compound	space group	functional	shear modulus μ [GPa]	Young modulus [GPa]	experimental value
Co2C (cobalt carbide)	Pnnm, orthorhombic	r2SCAN	115	299	-
Li7AsO2	Fd-3m, cubic	r2SCAN	37	92	-
MnPdSi	Pnma	r2SCAN	57	151	-
K3BaBi4MnFe7O20	Pmm2	r2SCAN	58	152	-
Mn6MoReN8 (manganese molybdenum rhenium nitride)	F-43m, cubic	r2SCAN	48	127	-
Ta2Mn3Ge (tantalum manganese germanide)	P-3m1, trigonal	r2SCAN	124	317	-
Nb-Fe-Pd compound Nb5Fe4Pd	C2/m, monoclinic	r2SCAN	89	230	-
Ni2MoO5 (nickel molybdenum oxide)	I41/amd, tetragonal	r2SCAN	51	135	-
FeMoCl6 (iron molybdenum chloride)	P-31m, trigonal	r²SCAN+U+rVV10	6	17	-
Li5CaF7 (lithium calcium fluoride)	Cmcm, orthorhombic	r2SCAN	47	115	-
Ti2VCN2	I4/mmm, tetragonal	r2SCAN	208	500	-
Gd3Al5O12 (gadolinium aluminum oxide)	Ia-3d, cubic	r2SCAN	109	273	-
Zr-Co-In compound Zr2Co2In	P4/mbm, tetragonal	r2SCAN	61	157	-
YScFe2Si2 (yttrium scandium iron silicide)	P4/nmm, tetragonal	r2SCAN	52	131	-
Ag2Cu3O6 (silver copper oxide)	P-1, triclinic	r2SCAN	24	66	-
Ba2Fe6O11 (barium iron oxide)	P-6, hexagonal	r²SCAN+U	29	77	-
K8Ru4Nb3SbO24	Pm-3m, cubic	r2SCAN	123	303	-
half-Heusler MnNiSb	-	r2SCAN	56	144	-
Bi8Ni12O37 (bismuth nickel oxide)	P23, cubic	r2SCAN	74	184	-
Ti-Ag compound TiAg7	Fm-3m, cubic	r2SCAN	32	86	-
Os12Ir5B17 (osmium iridium boride)	P-6m2, hexagonal	r2SCAN	170.4	442	-
Hf3Te (hafnium telluride)	C2/m, monoclinic	r2SCAN	12	32	-
Hg2Ru2O7 pyrochlore	-	r²SCAN+rVV10	84	220	-
SiB2CS2	R3m, rhombohedral	r²SCAN+rVV10	58	138	-
Al2SiO5	Cmc21, orthorhombic	r2SCAN	41	107	Al2SiO5 (sillimanite, Pnma): shear modulus = 91.5 GPa (298 K, Voigt-Reuss-Hill average), Young's modulus = 236 GPa (single crystal, isotropic average)
MgSb2S4	C2/m, monoclinic	r²SCAN+rVV10	11	30	-
La2Be2GeSi	P63mc, hexagonal	PBEsol	67.1	157	-
Ca-Sc-Rh compound CaSc2Rh3	P4/mmm, tetragonal	r2SCAN	50	130	-
Ti9C2O4	P-3c1, trigonal	r2SCAN	124	312	-
MnF3	P212121	r²SCAN+U	24	54	-
BNO4	Cc, monoclinic	r²SCAN+rVV10	9	25	-
La-Co-Ru compound La4Co5Ru	C2/m, monoclinic	r2SCAN	16	44	-